First-principles data

transition-state theory on optB88-vdW//r2SCAN+rVV10 gives the reaction MoOCl3* + H2 → MoHOCl2* + HCl on non-crystalline SiO₂ with 4.1 OH nm⁻², on which O-H* + MoOCl₄ → O-MoOCl₃* + HCl has taken place (cell footprint 1.45 nm², gas pressure set to 10 Pa) (remark: not checked against measurements; one patch of a glass that a learned potential made; the slab has a lower form) a Arrhenius activation energy of the reaction from the adsorbed state (250 °C) of 1.29 eV, a log10 of the rate constant of the reaction from the adsorbed state in s⁻¹ (250 °C) of -3.4, a log10 of the reverse rate constant in s⁻¹ (250 °C) of 6.0, a Arrhenius activation energy of desorption of the gaseous product (250 °C) of 0.36 eV, a log10 of the rate constant of desorption of the gaseous product in s⁻¹ (250 °C) of 11.2 and a log10 of the reaction probability per collision (250 °C) of -15.3.